Calculated properties

## CO14 (R-3m)
r2SCAN+D3(BJ) results
median ħω of optical transitions: 9.509 eV

## cadmium metaborate (Cccm)
r2SCAN-L results
median ħω of optical transitions: 12.15 eV

## InAl2As3 (Cc)
SCAN0 results
median ħω of optical transitions: 5.772 eV

## anatase TiO2 (I41/amd), -1.5% uniaxial strain along [100], other dimensions held
HSE06+BSE results
median ħω of optical transitions: 5.971 eV

## magnesium telluride (F-43m), uniaxially strained by -3% along [111]
HSE06+BSE results
median ħω of optical transitions: 4.454 eV

## Y3GaO6 (Cmc2_1), under an applied pressure of 10 GPa
mBJ results
median ħω of optical transitions: 10.72 eV

## Ga3AlSe3S (P3m1)
r2SCAN+rVV10 results
median ħω of optical transitions: 5.442 eV

## Sr2LaTaO6 (R-3)
GGA-PBEsol results
median ħω of optical transitions: 7.965 eV

## oxygen (Cmcm)
r2SCAN+rVV10 results
median ħω of optical transitions: 2.343 eV

## PtN2O2 (R-3m), uniaxially strained by -2.4% along [1-100]
rev-vdW-DF2 results
median ħω of optical transitions: 4.827 eV
E_strain: 4.713 meV per atom
tension-positive uniaxial stress: -4.144 GPa

## CaBi2ZrO6 (R3), at 8 GPa
GGA-PBEsol results
median ħω of optical transitions: 6.149 eV

## Sr4PbSnS6 (C2/m)
r²SCAN results
median ħω of optical transitions: 4.934 eV

## silica (P6_322), uniaxially strained by -2.4% along [11-20]
GGA-PBEsol results
median ħω of optical transitions: 12.84 eV

## palmierite-type barium orthovanadate, uniaxially strained by +1% along [1-100]
LAK results
median ħω of optical transitions: 7.948 eV
E_strain: 0.257 meV per atom
tension-positive uniaxial stress: 0.743 GPa

## CuPt-ordered In0.5Ga0.5As
r²SCAN results
median ħω of optical transitions: 3.612 eV
ΔE (vs. Cmmm phase): -626.0 meV per atom

## ordered Sn0.25Ge0.75Se0.75Te0.25 (Amm2)
TASK results
median ħω of optical transitions: 2.200 eV

## CaTiP2O8 (C2/m)
GGA-PBEsol results
median ħω of optical transitions: 8.183 eV

## Föppl-structure lithium peroxide, uniaxially strained by +1.5% along [1-100]
r²SCAN results
median ħω of optical transitions: 10.44 eV
E_strain: 0.450 meV per atom
tension-positive uniaxial stress: 2.492 GPa

## zinc telluride (P4_2/mnm), strained +3% in shear between [110] and [001]
r²SCAN results
median ħω of optical transitions: 4.723 eV
E_strain: 1.575 meV per atom
shear stress τ: 0.581 GPa

## ordered SnS0.4Se0.2Te0.4 (I4mm)
r²SCAN results
median ħω of optical transitions: 1.482 eV

## In4GaB2P7 (Imm2), +1% biaxial strain parallel to (010)
r²SCAN results
median ħω of optical transitions: 4.407 eV
E_strain: 1.848 meV per atom
⟨σ∥⟩ (tension positive): 1.517 GPa

## Ba2SnO2Se2 (P21/m)
GGA-PBEsol results
median ħω of optical transitions: 5.336 eV

## Ac2HfN2S2 (I4/mmm)
mBEEF results
median ħω of optical transitions: 6.439 eV

## carbon dioxide (R-3m)
HSE06+BSE results
median ħω of optical transitions: 10.93 eV